{"compound": "MgBi2O6", "space_group": "P42/mnm", "method": "DFT-LDA", "remark": "doubtful: it includes the strain energy of another functional's geometry", "ΔHf [eV atom⁻¹]": -1.63}
{"compound": "Zn5S2Te3", "space_group": "R3m", "system": "(11-20) slab, 8.2 Å thick film", "method": "DFT (PBEsol)", "surface energy per unit area [J/m²]": 0.26}
{"compound": "K2GeF6", "space_group": "P-3m1", "method": "DFT-LDA", "ΔHf [eV atom⁻¹]": -2.97, "experiment": "formation enthalpy = -2603 kJ/mol (298 K)"}
{"compound": "Bi4Se3Te3", "space_group": "P2/m", "system": "sheet, 2 layers", "method": "PBE+D3(BJ)", "IP [eV]": 5.23}
{"compound": "tantalum pentoxide", "space_group": "Pmmn", "system": "(010) slab, 6.5 Å thick film", "method": "DFT (PBE)", "CBM depth below vacuum [eV]": 3.54, "experiment": "Ta2O5 (phase not stated): electron affinity = 3.3 eV"}
{"compound": "Rb4FeSbCl12", "space_group": "P4/mmm", "system": "neutral interstitial Sb, vs. pure elements, 36 atoms/cell", "method": "PET-OMat-S (machine-learned potential)", "formation enthalpy [eV]": -1.43}
{"compound": "Ta3NbO10", "space_group": "Amm2", "system": "neutral Ta vacancy (site 2 of 3), periodic cell with 28 atoms", "method": "DFT (PBEsol)", "remark": "doubtful", "highest spin moment of any atom [μ_B]": 0.954}
{"compound": "TiNb3Li4", "space_group": "R-3m", "system": "Mn incorporated on the Li sublattice (site 1 of 2), -1% biaxial strain in the (111) plane, 1/16 doping", "method": "DFT-LDA", "remark": "doubtful: it includes the strain energy of another functional's geometry", "substitution energy [eV]": -2.03}
{"compound": "TiTaSi4", "space_group": "F222", "system": "(110) slab, 4.1 Å thick film", "method": "DFT (PBEsol)", "remark": "doubtful", "average DOS within approximately ±0.2 eV of the Fermi level [states/eV per atom]": 0.698}
{"compound": "CoAg", "space_group": "P-6m2", "system": "(11-20) surface, 9.3 Å film", "method": "DFT (PBEsol)", "surface energy per unit area [J/m²]": 1.17}
{"compound": "RbLi2I3", "space_group": "Immm", "method": "DFT (PBE)", "computed electronic band gap [eV]": 3.60}
{"compound": "LiNbO3-type magnesium metasilicate", "system": "(11-20) slab, 9.7 Å thick film", "method": "DFT (PBEsol)", "IP [eV]": 6.67}
{"compound": "NbW3S2Se6", "space_group": "P3m1", "system": "neutral W vacancy (site 1 of 3), 36-atom cell", "method": "rev-vdW-DF2", "average DOS within approximately ±0.4 eV of the Fermi level [states/eV per atom]": 0.452}
{"compound": "Na3PS4", "system": "(001) film, about 14 Å thick (on the ordered crystal's own axes), with O for the outermost S", "method": "DFT (PBEsol)", "CBM depth below vacuum [eV]": 2.50}
{"compound": "ZnGeCS", "space_group": "I212121", "system": "Se incorporated on the S sublattice, 1 out of 8", "method": "SevenNet-l3i5 (machine-learned potential)", "substitution energy [eV]": 0.49}
{"compound": "GeSi3", "space_group": "Amm2", "system": "neutral Ge-on-Si antisite (next to 4 Si), +0.75% biaxial (11-20) strain, 32-atom supercell, Si-rich conditions", "method": "DFT (PBE)", "remark": "doubtful: it includes the strain energy of another functional's geometry", "formation enthalpy [eV]": -0.08}